* monoclinic Zr3Ni2Pd2Sb4 (No. 6): r²SCAN elastic constant (C44) 48.5 GPa, elastic constant (C55) 36.9 GPa, elastic constant (C66) 47.1 GPa, elastic constant (C15) 0.0 GPa, elastic constant (C25) -10.5 GPa, elastic constant (C35) 0.7 GPa
* monoclinic Sc2CrMn3 (No. 5): r²SCAN elastic constant (C11) 145 GPa, elastic constant (C12) 39.6 GPa, elastic constant (C13) 15.9 GPa, elastic constant (C22) 119 GPa, elastic constant (C23) 32.7 GPa, elastic constant (C33) 131 GPa
* orthorhombic C15H9N (No. 43): r2SCAN+rVV10 elastic constant (C11) 12.6 GPa, elastic constant (C12) 7.6 GPa, elastic constant (C13) 5.5 GPa, elastic constant (C22) 20.8 GPa, elastic constant (C23) 0.9 GPa, elastic constant (C33) 120 GPa
* Y2Ga3Sn3 (Pmmm): r²SCAN elastic constant (C11) 105 GPa, elastic constant (C12) 52.3 GPa, elastic constant (C13) 45.6 GPa, elastic constant (C22) 93.5 GPa, elastic constant (C23) 58.7 GPa, elastic constant (C33) 93.3 GPa
* AlW2MoO8 (P2/c): r2SCAN+U elastic constant (C11) 382 GPa, elastic constant (C12) 157 GPa, elastic constant (C13) 174 GPa, elastic constant (C22) 325 GPa, elastic constant (C23) 171 GPa, elastic constant (C33) 268 GPa
* monoclinic Sr3Zn2In2 (No. 12): r²SCAN elastic constant (C11) 58.0 GPa, elastic constant (C12) 25.4 GPa, elastic constant (C13) 20.5 GPa, elastic constant (C22) 31.9 GPa, elastic constant (C23) 30.2 GPa, elastic constant (C33) 53.2 GPa
* monoclinic Ag2Zn (No. 12): r²SCAN elastic constant (C44) 46.7 GPa, elastic constant (C55) 30.1 GPa, elastic constant (C66) 27.0 GPa, elastic constant (C15) -18.0 GPa, elastic constant (C25) -5.7 GPa, elastic constant (C35) 25.4 GPa
* Cu4Au (I4/m): r²SCAN elastic constant (C11) 209 GPa, elastic constant (C12) 123 GPa, elastic constant (C13) 149 GPa, elastic constant (C33) 188 GPa, elastic constant (C44) 72.7 GPa, elastic constant (C66) 42.2 GPa